{"compound": "DyMn2Ge2 (100) surface", "space_group": "I4/mmm", "system": "film thickness 7.8 Å", "method": "DFT (PBEsol)", "electronic DOS in a window of about ±0.2 eV centered on the Fermi energy [states/eV per atom]": 1.791, "spin polarisation near the Fermi level [%]": -69.36, "largest local magnetic moment (spin contribution) [Bohr magnetons]": 4.654}